Computed values

Task: estimate the MS2 result for a V_{B}^× center (next to 2 As and 2 P) in B3P2As (I-4m2, tetragonal) (30-atom supercell, elemental reference states) (remark: doubtful: it includes the strain energy of another functional's geometry).
Answer: ΔE_f 3.74 eV

Q: What does LDA give for a neutral Ga-on-S antisite in In3GaSe3S (P3m1) (32-atom cell, from the pure elements) (remark: doubtful: it includes the strain energy of another functional's geometry)?
A: The ΔE_f is 3.07 eV.

Q: What does PET-OMat-S+D3(BJ) (machine-learned potential) give for a neutral Te-on-Bi antisite in a sheet of MnBi2Te4 (28-atom cell, from the pure elements)?
A: The ΔE_f is 1.02 eV.

Q: What does PBE+D3 give for a neutral Cd interstitial in Cd3HgZn4Se8 (R3m) (32-atom cell, from the pure elements) (remark: doubtful: it includes the strain energy of another functional's geometry)?
A: The ΔE_f is 1.36 eV.

Task: estimate the r2SCAN result for a Si_{Ge}^× center in zinc blende SiGe (32-atom supercell, Ge-rich conditions) (remark: doubtful: it includes the strain energy of another functional's geometry).
Answer: ΔE_f -0.08 eV

Q: What does PBEsol give for a Te_{i}^× center in Sb4Te5Se (P1, triclinic) (30-atom supercell, elemental reference states) (remark: doubtful)?
A: The ΔE_f is 1.71 eV.

Q: What does LDA give for an Ag_{i}^× center in AgSbTe2 (R-3m, rhombohedral) (28-atom supercell, elemental reference states) (remark: doubtful: it includes the strain energy of another functional's geometry)?
A: The ΔE_f is 1.08 eV.

Q: What does MACE-MPA-0 (machine-learned potential) give for a V_{Sn}^× center in SnSi4C5 (I-4m2, tetragonal) (50-atom supercell, elemental reference states)?
A: The ΔE_f is 2.36 eV.

Task: estimate the PW91 result for a V_{O}^× center (next to 1 Ti) in Pb2HfTiO6 (lead hafnium titanium oxide) (P4mm, tetragonal) (40-atom supercell, elemental reference states) (remark: doubtful: it includes the strain energy of another functional's geometry).
Answer: ΔE_f 5.05 eV

Q: What does r2SCAN+D3(BJ) give for a V_{Ag}^× center in AgNO2 (Imm2, orthorhombic) (32-atom supercell, elemental reference states)?
A: The ΔE_f is 0.99 eV.

Task: estimate the PET-OMat-S (machine-learned potential) result for a V_{Zn}^× center (next to 3 S and 1 Se) in Cd3Zn3S5Se (P3m1, trigonal) (36-atom supercell, elemental reference states).
Answer: ΔE_f 3.51 eV

Task: estimate the PET-OMat-S (machine-learned potential) result for a neutral Se vacancy (next to 3 Pt) in ZrPtS2Se2 (P3m1) (24-atom cell, from the pure elements) (remark: doubtful: it includes the strain energy of another functional's geometry).
Answer: ΔE_f 1.72 eV